Simulation summary

CH2CHCH2-precovered Ir(211) (1.8 CH2CHCH2 per nm²) with adsorbed NH2, lateral cell area: 1.09 nm² / RPBE//rev-vdW-DF2 (remark: the same calculation in rev-vdW-DF2 missed its lab check on clean surfaces) / formation energy (against NH3(g) and H2(g)) -0.60 eV / change in adsorption energy from the clean surface (positive if weaker) 0.23 eV